We ran PET-OMat-S (machine-learned potential) on Sc4InAl3N8 (C2/m) and found that its volume is 10.6 Å³ per atom.
We ran HSE06@PBE on ZrS3 (P21/m) and found that its calculated smallest direct gap is 2.191 eV. In experiments on it, the smallest direct gap is 2.57 eV (ZrSe3 type, single crystal, E perpendicular to b, optical absorption).